Computed values

crystal & space group & theory & remark & cell volume per atom [Å^3/atom] \\
\hline
monoclinic IrSbP & P2_1/c & SevenNet-0 (machine-learned potential) & - & 19 \\
Y2Ni6B & Fm-3m & MACE-MPA-0 (machine-learned potential) & - & 14 \\
monoclinic Sn3Se4S2 & Cm & r²SCAN+D3(BJ) & - & 25 \\
Nb5Al3 & I4/mcm & DFT-PBEsol & - & 17 \\
Nb7WCo16 & P-43m & DFT-r2SCAN & - & 12 \\
CrPdPt2 & P4/mmm & DFT-r2SCAN & - & 15 \\
tetragonal MnFe2ZnN & P4/mmm & DFT-PBEsol & - & 10 \\
tetragonal ordered Pd4Te0.5S0.5 & P-4 & DFT-PBEsol & - & 16 \\
tetragonal Li2RaSiS4 & I-42m & PET-MAD-S 1.6 (machine-learned potential) & - & 23 \\
rhombohedral Al3Ga3PAs5 & R3 & DFT-HSE06 & - & 22 \\
cubic MoFe2Al & Fm-3m & DFT-PBEsol & not the ground state & 12 \\
tetragonal ZrInAl2 & I-4m2 & DFT-r2SCAN & - & 19 \\